Calculated properties

Q: What does r2SCAN ΔSCF on r2SCAN+rVV10 geometries give for an O atom (bonded to H and Si, and to Rh of the surface) of intact adsorbed SiMe3(OH) on clean Rh(111) surface (areal coverage of 1.01 per square nanometer) (remark: not checked against measurements)?
A: The core-level O 1s binding-energy shift (relative to O bonded to H and Si in gaseous SiMe3(OH), after adding the adsorbate-free surface's work function) is -0.67 eV, the initial-state part of the O 1s shift (relative to O bonded to H and Si in gaseous SiMe3(OH), after adding the adsorbate-free surface's work function) is 2.28 eV and the final-state (screening) part of the O 1s shift (relative to O bonded to H and Si in gaseous SiMe3(OH), after adding the adsorbate-free surface's work function) is -2.95 eV.

Q: What does HSE06 ΔSCF on r2SCAN geometries give for an O atom (neighbours Ga at 1.82 Å (which has 4 O), Ga at 2.08 Å (4 O), In at 2.15 Å (6 O), In at 2.27 Å (6 O); 2.36 Å from the defect) at an O vacancy (charge 0; the missing O was bonded to 1 In and 2 Ga; nearest metals In at 1.5 Å, Ga at 1.8 Å, Ga at 2.5 Å, Ga at 3.0 Å and Ga at 3.6 Å) in amorphous indium gallium oxide with an atomic In:Ga ratio of 1:1 (remark: not checked against measurements; a learned potential made the glass)?
A: The O 1s core-level shift (CLS) from the mean O binding energy in the pristine film is 0.44 eV.

Task: estimate the r2SCAN ΔSCF result for an O atom (neighbours Zn at 1.90 Å (which has 4 O), Zn at 1.95 Å (4 O), Zn at 1.99 Å (4 O), In at 2.25 Å (5 O); 2.86 Å from the defect) at interstitial H (charge -1; as H on metal; nearest metals In at 1.8 Å, In at 2.7 Å, Zn at 2.9 Å, In at 2.9 Å and Zn at 3.5 Å) in amorphous indium zinc oxide with an atomic In:Zn ratio of 1:1 (remark: not checked against measurements; a learned potential made the glass; the structure isn't a minimum in HSE06; usually not the lowest form at this charge; without the cell's charged background, about 0.2 eV higher per unit of positive charge).
Answer: O 1s core-level shift (CLS) from the mean O binding energy in the pristine film -0.06 eV

Task: estimate the HSE06 ΔSCF on r2SCAN geometries result for an O atom (neighbours Zn at 1.96 Å (which has 4 O), Zn at 2.09 Å (4 O), Zn at 2.10 Å (4 O), In at 2.21 Å (5 O); 3.03 Å from the defect) at an O vacancy (charge +2; the missing O was bonded to 4 Zn; nearest metals Zn at 2.0 Å, Zn at 2.4 Å, Zn at 2.8 Å, Zn at 2.8 Å and Zn at 3.1 Å) in amorphous In-Zn oxide (In:Zn = 1:2) (remark: not checked against measurements; a learned potential made the glass; includes a lasting rearrangement of the glass; without the cell's charged background, about 0.2 eV higher per unit of positive charge).
Answer: O 1s core-level shift (CLS) from the mean O binding energy in the pristine film 0.32 eV

Task: estimate the LAK ΔSCF on r2SCAN geometries result for an O atom (neighbours Ga at 1.83 Å (which has 4 O), Ga at 1.94 Å (5 O), Ga at 2.09 Å (5 O); 1.63 Å from the defect) at an O vacancy (charge +2; the missing O was bonded to 3 Ga; nearest metals Ga at 1.9 Å, Ga at 1.9 Å, Ga at 2.0 Å, Ga at 3.1 Å and Ga at 3.2 Å) in amorphous Ga2O3 (remark: not checked against measurements; a learned potential made the glass; without the cell's charged background, about 0.2 eV higher per unit of positive charge).
Answer: O 1s core-level shift (CLS) from the mean O binding energy in the pristine film 0.45 eV

Q: What does PBEsol ΔSCF on HSE06 geometries give for an O atom (bonded to 2 Hf at 1.92 to 1.93 Å with an angle of 135°; 1.2 Å from the defect's centre; 2.5 Å into the amorphous HfSiO4 from the interface) at an O vacancy (charge 0; 2.8 Å into the amorphous HfSiO4 from the interface) in a stack of HfSiO4/Si(001) (remark: atoms' shifts narrowly missed their lab check; one small model of the interface; includes a wider rearrangement of the stack; atoms move off their sites)?
A: The O 1s core-level shift relative to the same atom in the defect-free structure is -0.74 eV, the initial-state contribution to the O 1s core-level shift relative to the same atom without the defect is -0.52 eV and the final-state term of ΔEB(O 1s) relative to the same atom in the defect-free model is -0.22 eV.

Q: What does PBEsol ΔSCF on r2SCAN+rVV10 geometries give for an O atom (bonded to 2 H, and to Al of the surface; donating 2 H bonds to F) of intact adsorbed H2O on AlN(0001) surface with three F atoms per four surface Al atoms (areal coverage of 1.00 per square nanometer) (remark: not checked against measurements; the slab has an unscreened polarization field; a bond of the surface opens)?
A: The O 1s CLS relative to O coordinated to 2 H in an isolated H2O molecule is 0.49 eV.

Q: What does LAK ΔSCF on r2SCAN geometries give for an O atom (of a hydroxyl; neighbours Ga at 1.88 Å (which has 4 O), In at 2.15 Å (6 O); H at 0.988 Å; 0.99 Å from the defect) at interstitial H (charge +1; as a hydroxyl; nearest metals Ga at 2.4 Å, In at 2.5 Å, Ga at 2.5 Å, Ga at 2.8 Å and Ga at 3.0 Å) in non-crystalline In–Ga–Zn oxide with [In]:[Ga]:[Zn] = 2:3:1 (remark: a learned potential made the glass; includes a lasting rearrangement of the glass; without the cell's charged background, about 0.2 eV higher per unit of positive charge)?
A: The O 1s core-level shift (CLS) from the mean O binding energy in the pristine film is 1.77 eV.

Task: estimate the HSE06 ΔSCF on r2SCAN geometries result for an O atom (of a hydroxyl; neighbours Ga at 1.88 Å (which has 5 O), Zn at 1.96 Å (4 O); H at 1.002 Å; 1.0 Å from the defect) at interstitial H (charge +1; as a hydroxyl; nearest metals Zn at 2.3 Å, Ga at 2.3 Å, Zn at 2.8 Å, Ga at 2.9 Å and Ga at 3.0 Å) in non-crystalline In–Ga–Zn oxide with [In]:[Ga]:[Zn] = 1:3:2 (remark: a learned potential made the glass; includes a lasting rearrangement of the glass; without the cell's charged background, about 0.2 eV higher per unit of positive charge).
Answer: O 1s core-level shift (CLS) from the mean O binding energy in the pristine film 1.11 eV

Task: estimate the HSE06 ΔSCF result for an O atom (bonded to 3 Al at 1.75 to 2.01 Å; 3.2 Å from the defect's centre; 3.0 Å into the amorphous Al2O3 from the interface) at an O vacancy with added S (charge +2; 5.6 Å into the amorphous Al2O3 from the interface) in a stack of a-Al2O3-coated a-InGaZnO4 (remark: atoms' shifts narrowly missed their lab check; one small model of the interface; includes a wider rearrangement of the stack).
Answer: O 1s core-level shift relative to the same atom in the defect-free structure 0.48 eV

Task: estimate the HSE06 ΔSCF on r2SCAN geometries result for an O atom (of a hydroxyl; neighbours In at 2.11 Å (which has 6 O), In at 2.25 Å (5 O), In at 2.26 Å (6 O); H at 0.982 Å; 0.98 Å from the defect) at interstitial H (charge -1; as a hydroxyl; nearest metals Zn at 2.2 Å, In at 2.3 Å, In at 2.6 Å, In at 2.8 Å and In at 3.4 Å) in amorphous indium zinc oxide with an atomic In:Zn ratio of 5:1 (remark: a learned potential made the glass; it may ionize in a larger cell; metals trap two of the electrons, and in HSE06 such forms are almost never as stable as charge +1; without the cell's charged background, about 0.2 eV higher per unit of positive charge).
Answer: O 1s core-level shift (CLS) from the mean O binding energy in the pristine film 1.38 eV

Task: estimate the r2SCAN ΔSCF result for an O atom (neighbours Ga at 1.85 Å (which has 4 O), Ga at 1.92 Å (4 O), Ga at 2.00 Å (4 O); 2.51 Å from the defect) at interstitial H (charge -1; as H on metal; nearest metals Zn at 1.7 Å, Ga at 1.8 Å, Ga at 2.7 Å, Zn at 2.8 Å and Zn at 3.0 Å) in amorphous gallium zinc oxide with an atomic Ga:Zn ratio of 1:2 (remark: not checked against measurements; a learned potential made the glass; usually not the lowest form at this charge; includes a lasting rearrangement of the glass; without the cell's charged background, about 0.2 eV higher per unit of positive charge).
Answer: O 1s core-level shift (CLS) from the mean O binding energy in the pristine film 0.56 eV